DFT results

When cubic sodium molybdate (Na2MoO4) [Fd-3m] is calculated with an optimally tuned hybrid (PBE-based, with a spin-orbit correction), the computed band gap indirectness (E_dir − Eg) from the optimally tuned hybrid is 0.02 eV.

We ran an optimally tuned hybrid (PBE-based, with a spin-orbit correction) on ZnAl2Se4 [Amm2] and found that its computed band gap indirectness (E_dir − Eg) from the optimally tuned hybrid is 0.17 eV.

When KAlTe2 [I-42d] is calculated with an optimally tuned hybrid (PBE-based, with a spin-orbit correction), the computed band gap indirectness (E_dir − Eg) from the optimally tuned hybrid is 0.00 eV.

We ran an optimally tuned hybrid (PBE-based, with a spin-orbit correction) on K4MoO4(SO4) [F222] and found that its computed band gap indirectness (E_dir − Eg) from the optimally tuned hybrid is 0.04 eV.

We ran an optimally tuned hybrid (PBE-based) on cubic Ca3Al2Si3O12 [Ia-3d] and found that its computed band gap indirectness (E_dir − Eg) from the optimally tuned hybrid is 0.00 eV, its optimally tuned short-range exact-exchange fraction is 34.6 % and its spread of the Wannier function used for tuning is 0.91 Å².

When CsMg4P3 [P4/mmm] is calculated with an optimally tuned hybrid (PBE-based, with a spin-orbit correction), the computed band gap indirectness (E_dir − Eg) from the optimally tuned hybrid is 0.08 eV.

When hexagonal TlLuF6 [P-6] is calculated with an optimally tuned hybrid (PBE-based, with a spin-orbit correction), the computed band gap indirectness (E_dir − Eg) from the optimally tuned hybrid is 0.03 eV.

When TlPaF6 [R-3] is calculated with an optimally tuned hybrid (PBE-based, with a spin-orbit correction), the computed band gap indirectness (E_dir − Eg) from the optimally tuned hybrid is 0.06 eV.

When hexagonal LiSrSb [P63/mmc] is calculated with an optimally tuned hybrid (PBE-based, with a spin-orbit correction), the computed band gap indirectness (E_dir − Eg) from the optimally tuned hybrid is 0.45 eV.

When trigonal lithium hexafluorosilicate (Li2SiF6) [P312] is calculated with an optimally tuned hybrid (PBE-based), the computed band gap indirectness (E_dir − Eg) from the optimally tuned hybrid is 0.13 eV, the optimally tuned short-range exact-exchange fraction is 47.7 % and the spread of the Wannier function used for tuning is 0.54 Å².

When monoclinic ScHf3N5 [Cm] is calculated with an optimally tuned hybrid (PBE-based, with a spin-orbit correction), the computed band gap indirectness (E_dir − Eg) from the optimally tuned hybrid is 0.44 eV.

We ran an optimally tuned hybrid (PBE-based, with a spin-orbit correction) on tetragonal magnesium indium telluride (MgIn2Te4) [I-4] and found that its computed band gap indirectness (E_dir − Eg) from the optimally tuned hybrid is 0.00 eV.

When tetragonal strontium hexafluorosilicate (SrSiF6) [I4/m] is calculated with an optimally tuned hybrid (PBE-based, with a spin-orbit correction), the computed band gap indirectness (E_dir − Eg) from the optimally tuned hybrid is 0.00 eV.

We ran an optimally tuned hybrid (PBE-based, with a spin-orbit correction) on monoclinic cesium tetrachloroaurate (CsAuCl4) [C2/c] and found that its computed band gap indirectness (E_dir − Eg) from the optimally tuned hybrid is 0.07 eV.

When orthorhombic Mg(CO2)(SO4) [Imm2] is calculated with an optimally tuned hybrid (PBE-based), the computed band gap indirectness (E_dir − Eg) from the optimally tuned hybrid is 0.00 eV, the optimally tuned short-range exact-exchange fraction is 43.5 % and the spread of the Wannier function used for tuning is 3.23 Å².

When cubic Tl2BrCl [Fm-3m] is calculated with an optimally tuned hybrid (PBE-based, with a spin-orbit correction), the computed band gap indirectness (E_dir − Eg) from the optimally tuned hybrid is 0.39 eV.

When tetragonal CsNa2BP2 [I4/mmm] is calculated with an optimally tuned hybrid (PBE-based, with a spin-orbit correction), the computed band gap indirectness (E_dir − Eg) from the optimally tuned hybrid is 0.15 eV.

We ran an optimally tuned hybrid (PBE-based, with a spin-orbit correction) on monoclinic BaGeH3 [C2/m] and found that its computed band gap indirectness (E_dir − Eg) from the optimally tuned hybrid is 0.22 eV.

When ZnTe [F-43m] is calculated with an optimally tuned hybrid (PBE-based, with a spin-orbit correction), the computed band gap indirectness (E_dir − Eg) from the optimally tuned hybrid is 0.00 eV.

When monoclinic cesium bisulfate (CsHSO4) [P21] is calculated with an optimally tuned hybrid (PBE-based, with a spin-orbit correction), the computed band gap indirectness (E_dir − Eg) from the optimally tuned hybrid is 0.00 eV.

We ran an optimally tuned hybrid (PBE-based, with a spin-orbit correction) on orthorhombic LaLuSeS2 [Cmc21] and found that its computed band gap indirectness (E_dir − Eg) from the optimally tuned hybrid is 0.55 eV.

We ran an optimally tuned hybrid (PBE-based, with a spin-orbit correction) on tetragonal bismuth oxide iodide [P4/nmm] and found that its computed band gap indirectness (E_dir − Eg) from the optimally tuned hybrid is 0.09 eV.

When hexagonal LiSrP [P63/mmc] is calculated with an optimally tuned hybrid (PBE-based, with a spin-orbit correction), the computed band gap indirectness (E_dir − Eg) from the optimally tuned hybrid is 0.03 eV.

When Na2HfF6 [R3] is calculated with an optimally tuned hybrid (PBE-based, with a spin-orbit correction), the computed band gap indirectness (E_dir − Eg) from the optimally tuned hybrid is 0.00 eV.